First-principles data

| formula | symmetry | system | theory | remark | result |
|---|---|---|---|---|---|
| C6HfTa5 | P4/mmm | substitutional Cl impurity at the C site (Cl_C) (site 3 of 4), 1 out of 24 | PBEsol | - | density of states within about 0.4 eV of the Fermi level 0.295 states/eV per atom |
| IrLi2Na2O4 | C2/m | neutral O-site vacancy (V_O) (3-fold site), 27-atom simulation cell, with respect to the elemental phases | LDA | doubtful: it includes the strain energy of another functional's geometry | formation energy 4.40 eV |
| HfS6Sn2 | - | isolated sheet | r2SCAN+rVV10 | - | electron affinity 5.78 eV |
| Cl6Rb3Ti | R-3 | - | PET-OMat-S (machine-learned potential) | - | volume 33.4 Å³/atom |
| ordered Si0.5Sn0.5 | C2 | neutral Si-site vacancy (V_Si) (site 1 of 3), 30-atom supercell | HSE06 | - | calculated widest gap near the Fermi level 0.290 eV; calculated gap between filled and empty levels 0.000 eV |
| Fe5Sb4 | I4/m | neutral Fe interstitial, 27-atom cell, Fe-rich | MACE-MPA-0 (machine-learned potential) | - | formation energy 0.41 eV |
| ZrNb2C2 | Immm | (100) surface, 4.8 Å film | PBEsol | - | density of states within about 0.2 eV of the Fermi level 0.788 states/eV per atom |
| CoNi2Pt | I-4m2 | (100) surface, 3.6 Å thin film | MACE-MPA-0 (machine-learned potential) | - | surface energy 2.08 J/m2 |
| Ta3V4Sn | P4/mmm | - | PBEsol | - | density of states within about 0.4 eV of the Fermi level 1.163 states/eV per atom |
| Co2Cu5Ni6Pt | Cm | - | PBEsol | doubtful: the cell and its end members may not have kept one structure | energy of mixing from Cu5Co3Ni6 and Cu5Pt3Ni6 in the Cm structure 12.83 meV/atom |
| ordered In0.5Al0.5Sb | Cm | (010) surface, 11.2 Å thin film | PBEsol | - | work function 4.36 eV |
| InScYZn | F-43m | (110) surface, 10.0 Å thin film | r2SCAN | - | mean distance to the nearest neighbour 3.021 Å; distance between the film's outermost nuclei 7.991 Å; shortest distance between two atoms 2.981 Å |